At the DFT (PBE) level, RhHgPb4 [I422] (+1.5% uniaxial strain along [100]) shows a density of states within about 0.2 eV of the Fermi energy of 0.595 states/eV per atom, an E_strain of 0.642 meV/atom and a uniaxial normal stress (compression negative) of 0.544 GPa.
At the revPBE level, a 2D sheet of Ga2Se2Te (with the lattice vectors of Sb2Se2Te) (remark: doubtful) shows a density of states within about 0.2 eV of the Fermi energy of 0.451 states/eV per atom.
At the DFT (PBEsol) level, NaPt4Sb2 [R-3m] (remark: doubtful) shows a density of states within about 0.2 eV of the Fermi energy of 0.513 states/eV per atom.
At the DFT (LDA) level, cadmium(II) telluride [P6_3/mmc] (remark: doubtful) shows a density of states within about 0.2 eV of the Fermi energy of 0.210 states/eV per atom.
At the DFT (PBEsol) level, NiAs [Fm-3m] shows a density of states within about 0.2 eV of the Fermi energy of 0.647 states/eV per atom.
At the DFT (r2SCAN) level, TaMo7 [C2/m] shows a density of states within about 0.2 eV of the Fermi energy of 0.509 states/eV per atom.
According to WC, rutile-type tungsten(IV) oxide has a density of states within about 0.2 eV of the Fermi energy of 0.244 states/eV per atom.
At the RPBE level, CuAuO2 [R-3m] shows a density of states within about 0.2 eV of the Fermi energy of 0.484 states/eV per atom and an average Fermi velocity of 3.286 10⁵ m/s.
According to DFT (PBE), LiCuSi2 [Cmcm] has a density of states within about 0.2 eV of the Fermi energy of 0.208 states/eV per atom.
According to RPBE, ZrTi2N2O [I4mm] has a density of states within about 0.2 eV of the Fermi energy of 0.528 states/eV per atom.
At the DFT (PBE) level, a sheet of VTe2 (remark: doubtful) shows a density of states within about 0.2 eV of the Fermi energy of 0.600 states/eV per atom and a spin polarisation near the Fermi level of 2.02 %.
According to DFT (PBE), IrCoNiAl3 [P3m1] has a density of states within about 0.2 eV of the Fermi energy of 0.551 states/eV per atom, a spin polarisation near the Fermi level of -3.50 % and a maximum site-projected spin moment of 0.592 μ_B.
According to DFT (PBE), LaHgGa [P-6m2] has a density of states within about 0.2 eV of the Fermi energy of 0.778 states/eV per atom and an average Fermi velocity of 4.128 10⁵ m/s.
According to DFT (PBE), NiW2 [Fm-3m] has a density of states within about 0.2 eV of the Fermi energy of 1.241 states/eV per atom.
According to DFT (LDA), CdAl2Bi2 [Cmmm] has a density of states within about 0.2 eV of the Fermi energy of 0.485 states/eV per atom.
According to DFT (PBEsol), TaNbCo4 [F-43m] has a density of states within about 0.2 eV of the Fermi energy of 1.502 states/eV per atom and a spin polarisation near the Fermi level of -5.84 %.
According to revPBE, TaAl [Cmmm] has a density of states within about 0.2 eV of the Fermi energy of 0.360 states/eV per atom and an average Fermi velocity of 5.650 10⁵ m/s.
According to AM05, PtNiAl2 [Pmn2_1] has a density of states within about 0.2 eV of the Fermi energy of 0.351 states/eV per atom.
At the DFT (PBEsol) level, BaSrCuO3 [Imm2] ((001) in-plane biaxial strain of -1.5%) shows a density of states within about 0.2 eV of the Fermi energy of 0.120 states/eV per atom, an E_strain of 4.289 meV/atom and a mean in-plane stress σ_∥ (positive = tensile) of -2.840 GPa.
At the DFT (PBE) level, NiPb3P4 [I-42m] shows a density of states within about 0.2 eV of the Fermi energy of 0.287 states/eV per atom.
According to DFT (PBE), Ni2GeSi [Pmc2_1] ((100) in-plane biaxial strain of -1.5%) has a density of states within about 0.2 eV of the Fermi energy of 0.281 states/eV per atom, an E_strain of 2.810 meV/atom and a mean in-plane stress σ_∥ (positive = tensile) of -2.579 GPa.
At the WC level, a 2D sheet of TaWSe4 shows a density of states within about 0.2 eV of the Fermi energy of 0.560 states/eV per atom.
According to DFT (LDA), Cs2SnPCl [P-6m2] (with the lattice vectors of Cs2TiPCl) (remark: doubtful) has a density of states within about 0.2 eV of the Fermi energy of 0.442 states/eV per atom.
According to PBEsol+SOC, fluorite-type LuH2 [Fm-3m] has a density of states within about 0.2 eV of the Fermi energy of 0.194 states/eV per atom and an average Fermi velocity of 7.131 10⁵ m/s.
According to DFT (PBE), a 2D sheet of Nb2Se2STe (uniaxially strained in-plane by +1%, normal to a shortest lattice vector) has a density of states within about 0.2 eV of the Fermi energy of 0.854 states/eV per atom, an E_strain of 0.829 meV/atom and an in-plane uniaxial stress (+ tensile, − compressive) of 0.792 N/m.
According to DFT (r2SCAN), LiNb2O5 [Cmmm] (+2.25% [010] uniaxial strain) has a density of states within about 0.2 eV of the Fermi energy of 0.228 states/eV per atom, an E_strain of 4.915 meV/atom and a uniaxial normal stress (compression negative) of 5.442 GPa.
At the DFT (r2SCAN) level, SrZn2Ge2 [I4/mmm] shows a density of states within about 0.2 eV of the Fermi energy of 0.179 states/eV per atom.
According to r²SCAN+rVV10, Cr2Te3 [R-3] (+3.6% uniaxial strain along [0001]) (remark: doubtful) has a density of states within about 0.2 eV of the Fermi energy of 0.197 states/eV per atom and a spin polarisation near the Fermi level of 52.46 %.
At the WC level, a 2D sheet of CuNiBr4 shows a density of states within about 0.2 eV of the Fermi energy of 0.730 states/eV per atom, a spin polarisation near the Fermi level of -36.78 % and a maximum site-projected spin moment of 1.351 μ_B.
At the DFT (r2SCAN) level, TiMoS2Se2 [P3m1] (-1.5% [1-100] uniaxial strain) (remark: doubtful) shows a density of states within about 0.2 eV of the Fermi energy of 0.171 states/eV per atom.
According to DFT (LDA), BaAl4 [I4/mmm] has a density of states within about 0.2 eV of the Fermi energy of 0.268 states/eV per atom.
According to DFT (PBEsol), a 2D sheet of ferrous chromate (uniaxially strained in-plane by +3%, normal to a shortest lattice vector) has a density of states within about 0.2 eV of the Fermi energy of 0.956 states/eV per atom, a spin polarisation near the Fermi level of -16.45 %, a maximum site-projected spin moment of 1.947 μ_B, an E_strain of 5.749 meV/atom and an in-plane uniaxial stress (+ tensile, − compressive) of 3.119 N/m.